According to PBEsol, Cs3H2F in Immm, orthorhombic has a formation energy of -1.02 eV per atom. According to HSE06, Tl3AsO4 in P6_3, hexagonal has a formation energy of -1.11 eV per atom. At the PBEsol level, the Co-Ag-Cu compound Co2AgCu3 in P3m1, trigonal shows a formation energy of 0.15 eV per atom. At the r2SCAN level, ZrIrPdAl in F-43m shows a formation energy of -0.93 eV per atom. At the HSE06 level, Cu5Pd3Sn3 in Cm shows a formation energy of -0.32 eV per atom. At the HSE06 level, the cesium lithium magnesium sulfide CsLiMgS2 in I-4m2, tetragonal shows a formation energy of -1.51 eV per atom. At the r2SCAN level, the La-Ir-Pt compound La3IrPt2 in C2/m, monoclinic shows a formation energy of -1.11 eV per atom. According to PET-MAD-S 1.6 (machine-learned potential), the indium gallium aluminum antimonide InGa4AlSb6 in Cm, monoclinic has a formation energy of -0.22 eV per atom.